First-principles data

Li$_2$BeB$_2$O$_5$ (C222$_1$) by r2SCAN meta-GGA → energy of formation -2.60 eV per atom
V$_4$AlC$_3$ MAX phase by r2SCAN meta-GGA → energy of formation -0.61 eV per atom
MnU$_2$O$_6$ (I4/mmm) by r2SCAN+U → energy of formation -3.21 eV per atom
Sr$_3$MgHfO$_6$ (R$\bar{3}$c) by r2SCAN meta-GGA → energy of formation -3.19 eV per atom
NbNi$_8$Ga (P4/m) by DFT-LDA → energy of formation -0.24 eV per atom
Ag$_2$CuNbSe$_4$ (P$\bar{4}$2m) by vdW-DF-cx → energy of formation -0.38 eV per atom
SrLa$_4$Sb$_4$Se (I4/mmm) by r2SCAN meta-GGA → energy of formation -1.68 eV per atom
TiMoC$_2$ (I4$_1$/amd) by r2SCAN meta-GGA → energy of formation -0.50 eV per atom